Relaxed structures from a DFT study of the gas-phase abstraction Ru(cod)(CO)3 + CH3 → Ru(cyclo[CH2CH2CHCHCH2CHCHCH])(CO)3 + CH4; cod: 1,5-cyclooctadiene

They can include metastable forms and fragments. Learned potentials proposed many of the starting structures.

A free molecule (11 C, 12 H, 3 O and 1 Ru atoms, singlet), relaxed in ωB97X-D3(BJ):
27
pbc="F F F"
Ru 1.178 0.326 -0.704
C 0.085 -1.613 -0.288
H 0.634 -2.422 -0.779
C -0.747 -0.832 -1.097
H -0.762 -1.086 -2.161
C -1.999 -0.131 -0.584
H -2.779 -0.198 -1.358
H -2.388 -0.687 0.281
C -1.746 1.333 -0.228
H -1.868 1.949 -1.132
H -2.494 1.701 0.502
C -0.343 1.57 0.297
H -0.072 2.632 0.297
C 0.324 0.768 1.268
H 1.051 1.298 1.891
C -0.325 -0.438 1.947
H 0.076 -0.525 2.969
H -1.403 -0.247 2.074
C -0.092 -1.768 1.211
H -0.916 -2.479 1.411
H 0.819 -2.244 1.607
C 1.4 0.095 -2.593
O 1.533 -0.09 -3.717
C 2.653 -0.671 0.06
O 3.517 -1.239 0.545
C 2.068 1.991 -0.835
O 2.595 3.006 -0.885

A free molecule (11 C, 11 H, 3 O and 1 Ru atoms, doublet), relaxed in ωB97X-D3(BJ):
26
pbc="F F F"
Ru 0.924 0.999 -0.243
C -0.755 -0.297 -1.783
H -0.894 0.094 -2.799
C -0.182 -1.523 -1.667
H 0.074 -2.078 -2.575
C 0.188 -2.134 -0.336
H 0.811 -3.023 -0.511
H -0.707 -2.492 0.2
C 0.969 -1.187 0.567
H 2.032 -1.427 0.669
C 0.416 -0.343 1.527
H 1.073 -0.035 2.347
C -1.069 -0.21 1.794
H -1.413 -1.074 2.391
H -1.214 0.674 2.434
C -1.906 -0.061 0.513
H -2.3 -1.039 0.196
H -2.794 0.547 0.745
C -1.149 0.585 -0.667
H -1.691 1.461 -1.045
C 2.842 1.013 0.027
O 3.97 1.01 0.211
C 0.465 2.417 0.934
O 0.182 3.276 1.634
C 1.048 2.062 -1.837
O 1.079 2.785 -2.725

The reactants' complex (12 C, 15 H, 3 O and 1 Ru atoms, doublet), relaxed in ωB97X-D3(BJ):
31
pbc="F F F"
Ru 1.31 0.236 -0.444
C 0.501 -1.663 0.437
H 1.038 -2.509 -0.004
C -0.521 -1.089 -0.336
H -0.682 -1.524 -1.326
C -1.749 -0.415 0.265
H -2.617 -0.648 -0.369
H -1.961 -0.869 1.245
C -1.592 1.1 0.384
H -1.93 1.57 -0.552
H -2.238 1.51 1.185
C -0.156 1.525 0.616
H 0.012 2.586 0.399
C 0.728 0.948 1.563
H 1.499 1.617 1.958
C 0.312 -0.178 2.51
H 0.868 -0.066 3.454
H -0.748 -0.046 2.779
C 0.56 -1.59 1.952
H -0.157 -2.312 2.386
H 1.559 -1.931 2.265
C 1.381 -0.42 -2.235
O 1.421 -0.865 -3.291
C 2.985 -0.395 0.298
O 3.966 -0.754 0.761
C 1.892 1.924 -1.085
O 2.246 2.952 -1.446
C -1.984 0.322 -3.335
H -3.018 0.661 -3.251
H -1.716 -0.426 -4.085
H -1.209 0.751 -2.696
